Simulation summary

formula  system  method  remark  I<sub>IR</sub> per cell (E ⊥ surface) [km/mol]
OH-terminated amorphous SiO<sub>2</sub> (4.1 OH nm⁻²)  band of the O-H stretch of OH bonded to Hf (the lower in wavenumber of 2 such; one mode per cell) at the reacting site before the step O-H* + O-Hf(OH)3* → (O)2Hf(OH)2* + H2O (earlier: HfCl4 binds at O-H and loses Cl as HCl, then H2O replaces the grafted group's Cl with OH, releasing HCl (three times)), 1.5 nm² cell  rev-vdW-DF2  not checked against measurements; one small patch, and a learned potential made the glass  29